Computed values

formula  space group  method  remark  energy relative to the I-4m2 structure [meV/atom]
wurtzite SiGe  P63mc  rVV10  doubtful: it includes the strain energy of another functional's geometry  -367.5